Simulation summary

| formula | space group | system | theory | remark | result |
|---|---|---|---|---|---|
| single Ti atom adsorbed on a free-standing 1H-MoS₂ monolayer containing one substitutional Re at one Mo site | - | - | rev-vdW-DF2 on r2SCAN+rVV10 geometries | the same calculation in r2SCAN+rVV10 missed its lab check | energy at the penetration transition state, referenced to the free atom -1.89 eV; energy change from an adatom on the pristine sheet to the transition state for crossing the sheet 0.83 eV |
| gas-phase reaction Rh(iPr-amd)(CO)2 + H2 → RhH(CO)2 + HiPr-amd | - | iPr-amd: N,N'-diisopropylacetamidinato | CCSD(T)//PBE0-D3(BJ) | not checked against measurements; the saddle lies below the separated products; oxidative addition wasn't searched | single-step enthalpy barrier at 298 K from separated reactants 87.3 kJ mol⁻¹ |
| gaseous TiCpF | - | name: (cyclopentadienyl)fluorotitanium | binary-encounter-Bethe (BEB) theory on Hartree-Fock orbitals with an ωB97M-V threshold | not checked against measurements; Hartree-Fock's electronic state may differ from DFT's | total ionisation cross section σ_ion for 50 eV electrons 13.6 Å²; total ionisation cross section σ_ion for 70 eV electrons 14.6 Å²; total ionisation cross section σ_ion for 100 eV electrons 14.5 Å²; total ionisation cross section σ_ion for 200 eV electrons 12.0 Å²; total ionisation cross section σ_ion for 500 eV electrons 7.24 Å²; total ionisation cross section σ_ion for 1000 eV electrons 4.45 Å² |
| beta-Ga2O3 | C2/m | Co on Ga's site, charge -1, spin 3/2, on the Ga site with 6 O at a mean 2.00 Å, about Cs symmetry, nucleus: Co with 6 O at 2.00 to 2.18 Å, part of the defect and with the most spin | DD-PBE0 on HSE06 geometries | - | integrated spin magnetization in the atom's Voronoi volume 2.745 electrons |
| Si-I | - | Ni on a lattice site (Ni_Si), charge -2, spin 1, about C3v symmetry, nucleus: Si with 1 Ni at 2.26 Å and 3 Si at 2.35 to 2.37 Å, 2.26 Å from the atom with the most spin, mean of 3 alike | DD-PBE0 on HSE06 geometries | the isotropic part lacks core polarization | Fermi-contact hyperfine coupling a for silicon-29 -72.3 MHz; silicon-29 dipolar hyperfine coupling constant (A∥ − A_iso)/2 -7.48 MHz |
| homogeneous gas reaction in which Co(CO)₃ oxidatively adds H₂O to afford CoH(OH)(CO)₃ | - | - | ωB97M-V//ωB97X-D3(BJ) | this method missed its lab check on activation energies | activation enthalpy ΔH‡ at 298 K for the doublet pathway from isolated reactants 98.4 kJ mol⁻¹ |
| NO on Rh(211) | - | - | detailed balance with unit sticking on RPBE//rev-vdW-DF2 | the same calculation in rev-vdW-DF2 missed its lab check on binding energies | log₁₀ of the desorption rate coefficient in s⁻¹ at 200 °C -8.3; log₁₀ of the desorption rate coefficient in s⁻¹ at 300 °C -4.0; log₁₀ of the desorption rate coefficient in s⁻¹ at 400 °C -1.1 |
| V_O in Pt(111)/a-HfO₂/Pt(111) | - | 3-fold Hf-coordinated site in a-HfO₂, 3.5 Å from the electrode's outermost plane at interface 1, 9.9×10¹³ cm⁻² | r2SCAN | one site in one model; includes another atom's leaving its site; not checked against measurements | ΔE_f at the gate-electrode Fermi level, O₂ molecules as reference 1.61 eV; energy cost of moving oxygen from this site to an interstitial site deep in the electrode (negative when favourable) 2.63 eV |
| bare Ir(111) | - | reaction Ru(EtCp)2 → C14H17Ru* + H* (dissociative adsorption), 1.02 nm² cell | r2SCAN+rVV10 | not checked against measurements; other bonds change too | energy of the product relative to the separated reactants -1.26 eV |
| ClF₃ on defective single-layer MoS₂ (unsupported), with 1 in 16 S sites of the top S layer vacant | - | molecular adsorption, coverage 0.72 nm⁻² | r2SCAN+rVV10 | at best metastable, as a reacted form is lower in r2SCAN+rVV10 | sum of the net atomic Bader charges over the adsorbate -0.16 e; vacuum level shift upon adsorption 0.44 eV |
| Ti | P6₃/mmc | F interstitial (Fᵢ), energetically favored site, fluorine surrounded by 6 Ti, supplied by HF decomposition giving off H₂ | RPBE on rescaled r2SCAN geometries | not checked against measurements | energy of solution ΔE_sol (ZPE not included) -0.37 eV; ΔE_sol (with r2SCAN ZPE correction) -0.42 eV |
| RhSi | Pnma | (110) surface, outer planes as cut: Si/Si/Rh/Rh at depths of 0.0/0.4/0.8/0.9 Å, axes: 5.6 × 3.1 × 6.4 Å | RPBE//rev-vdW-DF2 | not checked against measurements | E_vac − E_F 4.5 eV |
| antifluorite Ir₂P | - | - | PBEsol + Boltzmann transport with electron-phonon scattering | the same calculation in r2SCAN missed its lab check; the lattice has imaginary phonons at 295 K in one or more functionals | electron-phonon resistivity ρ_e-ph at T = 295 K 4.20 micro-ohm cm; electron mean free path λ at 295 K, from the ρλ product and the phonon-limited resistivity 21.7 nm |
| amorphous In-Zn oxide (In:Zn = 1:5) | - | O atom (bonded to 4 Zn at 1.95 to 2.04 Å) (the lower in coupling of 2 such), defect-free, quenched sample 1 | LAK on r2SCAN geometries | such values missed their lab check; a learned potential made the glass | C_Q(¹⁷O) -2.04 MHz |
| amorphous HfO₂ with 6.7 OH/nm² | - | trichloro(cyclopentadienyl)hafnium adsorbed, 1.19 nm² periodic slab, gas held at 10 Pa | transition-state theory on ωB97M-V//r2SCAN+rVV10 | not checked against measurements; one patch of a glass that a learned potential made | base-10 logarithm of the equilibrium fractional coverage of the intact adsorbate at 250 °C, without reactions 0.0 |
| clean molybdenum (110) surface | - | reaction MoO2(acac)2 → C10H13MoO6* + H* (by C-H scission; MoO2(acac)2 = bis(acetylacetonato)dioxomolybdenum) at a full inhibitor layer of acetic acid (bound by AcOH → C2H3O* + O* + ½ H2; 3.9 per nm²), supercell area of 1.54 nm² | r2SCAN+rVV10 | - | d_TS(C–H), reacting atoms 1.68 angstrom; d_TS(H–Mo), reacting atoms 1.80 angstrom; d_TS(C–Mo), reacting atoms 2.49 angstrom |
| SiF* on Si-terminated NiSi₂(111) | - | - | r2SCAN+rVV10//rev-vdW-DF2 | the same calculation in rev-vdW-DF2 missed its lab check | formation energy relative to HF(g), SiH₄(g) and H₂(g) -1.00 eV |
| AlN(0001) with 0.75 ML NH₂ + 0.25 ML NH₃ on the surface Al atoms | - | aniline adsorbed, supercell area of 1.00 nm² | transition-state theory on rev-vdW-DF2//r2SCAN+rVV10 | not checked against measurements; the polar slab has an unscreened field | Arrhenius activation energy of molecular desorption at 250 °C 0.45 eV; lg(k_des/s⁻¹), molecular desorption, T = 150 °C 11.2; lg(k_des/s⁻¹), molecular desorption, T = 250 °C 12.3; lg(k_des/s⁻¹), molecular desorption, T = 350 °C 13.0 |
| substrate-free ultrathin film of anatase-type TiO₂ (parent space group I41/amd, (001) orientation, 6 cation layers) | - | 3 × (NH in place of O) per 57 Å² on each face, 2×2 supercell | r2SCAN on r2SCAN+rVV10 geometries | not checked against measurements; these methods wrongly put other TiO2 phases below rutile | energy relative to the bulk rutile (P42/mnm) phase and free NH3 and H2O at 0 K 516.7 meV per cation; bulk energy of the corresponding polymorph with respect to rutile (P42/mnm) -42.5 meV per cation |
| V_O defect in the interface region of a-HfO₂ on a-In₃GaZn₂O₈ | - | 6.6 Å deep in a-In₃GaZn₂O₈ from interface 2, bonded to 1 Ga, 1 In and 1 Zn, for E_F at the valence band edge of a-In₃GaZn₂O₈ and O₂ molecules as the reservoir | HISS | one site in one model; the defect moves or rebonds away from this site; a nearby site is lower; a lower state of another sort isn't counted; not converged with the cell's size; a lower structure may be missing; not checked against measurements | formation energy, charge state +2 -0.57 eV |
| CoSi₂ | Fm3̄m | unsupported 0.61-nm-thick nanosheet with (111) faces, made, 6-atomic-layer slab, Si-terminated on both sides, unrelaxed spacing of 0.77 Å to the subsurface Co layer, ordered F adlayer of 8.2 atoms/nm² on the top surface | r2SCAN | this method missed its lab check on elements' work functions; may not be converged in k-points | WF (avg. of top and bottom faces) 5.60 eV |
| solid Al(C9H22N3Si)(Me)2 (C9H22N3Si has SMILES [CH2-][Si](C)(C)C1N(C)CN(C)CN1C) | - | P21/c molecular crystal with 4 formula units in the primitive unit cell | r2SCAN+rVV10//rev-vdW-DF2 | the same calculation in rev-vdW-DF2 missed its lab check on differences between like compounds | sublimation energy excluding zero-point and thermal contributions 117.4 kJ mol⁻¹; approximate solid-to-gas enthalpy change at 298 K (static energy change − 2RT) 112.5 kJ mol⁻¹ |
| clean TiN(100) surface | - | reaction toluidine → C7H8N* + H* (by C-H scission, with the H going to the surface's N; toluidine = p-toluidine), supercell area of 1.16 nm² | RPBE//r2SCAN+rVV10 | not checked against measurements | reaction energy from the separated reactants to the adsorbed products 1.71 eV |
| amorphous Al₂O₃ with 7.2 OH/nm² | - | reaction MoCl5 → MoCl4* + Cl* at a full inhibitor layer of ethanol (bound by EtOH + OH* → C2H5O* + H2O; 5.4 per nm²), 1.11 nm² periodic slab, gas held at 10 Pa | transition-state theory on HSE06-D3(BJ)//r2SCAN+rVV10 | not checked against measurements; from a constrained structure, not a true saddle; one patch of a glass that a learned potential made; the product can fall back, so it assumes a further step that takes 1 s; the slab has a lower form; the top may be a constrained point on the way into the layer; with estimated vibrations | base-10 logarithm of the per-site net rate in s⁻¹ at 250 °C, assuming no competing reactions -15.7; base-10 logarithm of the per-site net rate in s⁻¹ at 400 °C, assuming no competing reactions -15.3; base-10 logarithm of the per-site net rate in s⁻¹ at 550 °C, assuming no competing reactions -15.0 |
| phosphorus at the (112̄4)[11̄00] symmetric tilt grain boundary in hcp ruthenium | - | area per solute atom of 0.65 nm² | r2SCAN | this method missed its lab check | lowest segregation energy, referenced to a substitutional site in bulk Ru (negative values favour segregation) -2.22 eV |
| InGaZnO₄ | P2/m | Al at the Ga position neighboring N at the O position (Al_Ga–N_O), cation-ordered cell, minimum-energy defect configuration for every charge state | DD-r2SCAN | the pair may not be bound; not checked against measurements | V_rel (q = 0) -0.8 Å^3 |
| Sn:Hf₀.₅Zr₀.₅O₂ in the antipolar Pbca phase, 6.25 cation% Sn | - | fully relaxed Hf₁₅Zr₁₅Sn₂O₆₄ supercell, one special quasi-random structure | r2SCAN+rVV10 | - | volume/cation 33.22 Å^3 |
| (0001)-oriented wurtzite AlN between short-circuited titanium-terminated TiN(111) electrodes | - | 6 cation layers thick, rock-salt TiN strained to match the film, abrupt interfaces, single domain | LDA on r2SCAN+rVV10 geometries | the same calculation in r2SCAN+rVV10 missed its lab check; the film is so thin that its interfaces distort its middle; sensitive to spin; includes any change in the interface's bonding | electron barrier change ΔΦ_n upon polarization switching (away from the electrode minus toward it) -0.21 eV |
| W-site N in free-standing WSi₂N₄ single layer | - | - | r2SCAN+rVV10 | not checked against measurements | formation energy when neutral (from N2 gas and bcc W) 10.00 eV |
| SiMe3(NMe2) adsorbed on Si0.5Ge0.5(100), with OH on each dimer's Si and H on its Ge, on alternate sides of the row | - | molecular adsorption, coverage 0.82 nm⁻² | ωB97M-V//r2SCAN+rVV10 | not checked against measurements; one random arrangement of the alloy | ΔE_ads (negative means binding) -0.83 eV |
| Li2PdAl | F-43m | r2SCAN structure | LAK + Boltzmann transport with a constant mean free path | the same calculation in r2SCAN missed its lab check; the mean Hall coefficient's sign depends on the scattering that is assumed | low-field Hall coefficient R_0 at T = 295 K -0.045 ×10⁻¹⁰ m³/C |
| ScSi(131) surface | Cmcm | outer planes as cut: Sc/Sc/Si2/Sc at depths of 0.0/1.4/1.7/2.1 Å, axes: 4.0 × 9.9 × 3.7 Å | rev-vdW-DF2 | not checked against measurements | E_vac − E_F 3.1 eV |